DFT results

DD-r2SCAN gives the C-Ge pair (C(Si)–Ge(Si)) in α-quartz silicon dioxide (global-minimum configuration found for each charge state) (remark: not checked against measurements) a transition level above valence band (+1/0) of 2.59 eV, a pressure coefficient of the transition level's height above the valence band (+1/0) of -93 meV/GPa and a pressure coefficient of the transition level's depth below the conduction band (+1/0) of 222 meV/GPa.

r2SCAN meta-GGA gives the As-B pair (As(N)–B(Ga)) in alpha-gallium(III) nitride (net spin moment: 1 μB for charge +1, 0 μB for charge 0) (remark: this method missed its lab check) a transition level above valence band (+1/0) of 0.23 eV and a transition level below conduction band (+1/0) of 2.13 eV.

HSE06 + a hydrogenic model with r2SCAN's band mass predicts that Au at an interstitial site in beta-gallia (remark: a lower state may be missing; spin-orbit coupling matters here, and is left out; less sure for a partly filled d or f shell; the host's gap may be too narrow; this method missed its lab check) has a transition level above valence band (+1/0) of 4.17 eV and a transition level below conduction band (+1/0) of 0.03 eV.

HSE06 hybrid DFT predicts that Rh on Ga's site in zinc-blende GaAs [F-43m] (net spin 2 μB at charge 0 and 3 μB at charge -1) (remark: the spin is unsure) has a transition level above valence band (0/-1) of 0.66 eV and a transition level below conduction band (0/-1) of 0.69 eV.

HSE06 hybrid DFT gives O-site F in quartz-type germanium oxide (net spin moment: 0 μB for charge +1, 1 μB for charge 0) (remark: one charge is never the lowest (negative U)) a transition level above valence band (+1/0) of 4.72 eV and a transition level below conduction band (+1/0) of 0.86 eV.

r2SCAN meta-GGA predicts that interstitial Ag in amorphous GeSe2 (average of the lowest-energy sites of the cells) (remark: not checked against measurements; a learned potential made the glass; the guest binds to a flaw of the glass in some cells; a charge between them is left out, as it didn't stay on the guest) has a transition level above valence band (+1/-1) of 0.47 eV.

DD-RSH-CAM gives La-site Nb in cubic lanthanum(III) oxide [Ia-3] (24d Wyckoff site with 6 oxygen neighbors, average site–O distance 2.45 Å) (remark: less sure for a partly filled d or f shell; r2SCAN misplaces the host's 4f levels; the host's gap may be too wide) a transition level above valence band (0/-1) of 5.51 eV, a transition level below conduction band (0/-1) of 0.71 eV, a transition level above valence band (-1/-2) of 5.77 eV and a transition level below conduction band (-1/-2) of 0.45 eV.

HSE06 hybrid DFT predicts that Si adatom on free-standing monolayer phosphorene (remark: a charge is only barely stable; such values missed their lab check) has a transition level above valence band (+1/0) of 0.06 eV, a transition level below conduction band (+1/0) of 1.54 eV and a transition level relative to the vacuum level (+1/0) of -5.40 eV.

HSE06 hybrid DFT predicts that the N-Zn pair (N(O)–Zn(Ga)) in IGZO [P2/m] (cation-ordered model, O sublattice site surrounded by 1 Ga + 3 In at 2.15 Å on average, spin moment 1 μB at charge +3 and 2 μB at charge +2, higher-energy local minimum at charge +2) (remark: it has rearranged away from the named sites; an unsure charge correction) has a transition level above valence band (+3/+2) of 2.81 eV and a transition level below conduction band (+3/+2) of 0.20 eV.

HSE06 hybrid DFT predicts that the N-O pair (N(C)–O(C)) in 4H-silicon carbide (hexagonal and quasi-cubic C sites, net spin 0 μB at charge +1 and 1 μB at charge 0, metastable configuration at charge +1) (remark: one charge is never the lowest (negative U)) has a transition level above valence band (+1/0) of 2.92 eV and a transition level below conduction band (+1/0) of 0.22 eV.

r2SCAN+rVV10 with HSE06 band edges predicts that Mo-site Ba in 2H-molybdenum diselenide [P63/mmc] has a transition level above valence band (-1/-2) of 0.88 eV and a transition level below conduction band (-1/-2) of 0.51 eV.

HSE06 hybrid DFT gives the P-H pair (P(Si)–H(i)) in disilicon dinitride oxide [Cmc21] (global-minimum configuration found for each charge state) (remark: not checked against measurements) a transition level above valence band (0/-2) of 5.21 eV, a pressure coefficient of the transition level's height above the valence band (0/-2) of 61 meV/GPa and a pressure coefficient of the transition level's depth below the conduction band (0/-2) of -3 meV/GPa.

r2SCAN meta-GGA predicts that the C-Sn pair (C(O)–Sn(Hf)) in m-hafnium dioxide (4-fold Hf-coordinated O site, mean distance 2.20 Å, total magnetic moment 2 μB for q = 0 and 1 μB for q = -1, metastable configuration for q = 0) (remark: one charge is never the lowest (negative U); this method missed its lab check) has a transition level above valence band (0/-1) of 1.86 eV and a transition level below conduction band (0/-1) of 2.72 eV.

HSE06 hybrid DFT predicts that the In-vacancy pair (In(Zn)–V(O)) in wurtzite zinc(II) oxide [P63mc] (net spin moment: 0 μB for charge +3, 1 μB for charge +2, metastable defect configuration for charge +2) (remark: one charge is never the lowest (negative U); the pair isn't bound at some charges) has a transition level above valence band (+3/+2) of 0.97 eV and a transition level below conduction band (+3/+2) of 1.57 eV.

HSE06 hybrid DFT gives Zn on Cu's site next to a vacancy of O in Cu2O [Pn-3m] (in its lowest form at each charge) (remark: not checked against measurements) a transition level above valence band (0/-1) of 1.87 eV, a pressure coefficient of the transition level's height above the valence band (0/-1) of 15 meV/GPa and a pressure coefficient of the transition level's depth below the conduction band (0/-1) of 9 meV/GPa.

HISS gives the C-H pair (C(N)–H(i)) in β-silicon nitride (3-fold Si-coordinated N site, mean distance 1.74 Å, total magnetic moment 1 μB for q = -1 and 0 μB for q = -2, metastable configuration for q = -1) (remark: one charge is never the lowest (negative U); the pair isn't bound at some charges; this method missed its lab check) a transition level above valence band (-1/-2) of 3.78 eV and a transition level below conduction band (-1/-2) of 2.84 eV.